Calculated properties

| Crystal | Symmetry | Functional | Volume [Å³/atom] |
|---|---|---|---|
| MoO6PoZn | P2_12_12 | HSE06 | 13.6 |